First-principles data

orthorhombic Zr2HfO6 in Immm by PBEsol → E_f -3.55 eV/atom
B1 magnesium sulfide by PBEsol → E_f -1.49 eV/atom; vs lab value: formation enthalpy = -346 kJ/mol (rock salt)